DFT results

1. CdSnO2 (cadmium tin oxide) [P21/m], P = 12 GPa: PBE+D3(BJ) density 8.320 g/cm³, mean distance to the nearest neighbour 2.129 Å, shortest distance from Cd to its first shell of neighbours 2.161 Å, longest distance from Cd to its first shell of neighbours 2.747 Å, change in volume -23.63 %
2. Au3Sn [Fm-3m]: DFT (r2SCAN) density 15.24 g/cm³, mean distance to the nearest neighbour 2.928 Å, lattice constant a 6.762 Å, mean distance from the Sn site to its 8 nearest neighbours 2.928 Å
3. CrNbC2 (chromium niobium carbide) [P4/mmm]: DFT (PBEsol) density 7.054 g/cm³, mean distance to the nearest neighbour 2.137 Å, lattice constant a 3.050 Å, lattice constant c 4.275 Å, mean distance from the Nb site to its 6 nearest neighbours 2.150 Å
4. PbZnO2 (lead zinc oxide) [P4mm]: rev-vdW-DF2 density 7.724 g/cm³, mean distance to the nearest neighbour 2.118 Å, lattice constant a 4.009 Å, lattice constant c 4.074 Å, mean distance from the Pb site to its 4 nearest neighbours 2.374 Å
5. Sn2CGe [P-4m2]: DFT (PBE) density 5.916 g/cm³, mean distance to the nearest neighbour 2.385 Å, lattice constant a 3.963 Å, lattice constant c 5.756 Å, mean distance from the Sn site to its 2 nearest neighbours 2.313 Å
6. FeZnTe2 [P-4m2]: DFT (PBEsol) density 5.882 g/cm³, mean distance to the nearest neighbour 2.564 Å, lattice constant a 4.224 Å, lattice constant c 5.956 Å, mean distance from the Fe site to its 4 nearest neighbours 2.543 Å
7. VCrRu2N4 (vanadium chromium ruthenium nitride) [P3m1]: DFT (PBEsol) density 8.451 g/cm³, mean distance to the nearest neighbour 2.022 Å, lattice constant a 2.750 Å, lattice constant c 10.83 Å, mean distance from the V site to its 6 nearest neighbours 2.009 Å
8. Zn5S2SeTe2 [R3m]: DFT (PBEsol) density 5.181 g/cm³, mean distance to the nearest neighbour 2.423 Å, lattice constant a 4.036 Å, lattice constant c 49.42 Å, mean distance from the Zn site to its 4 nearest neighbours 2.476 Å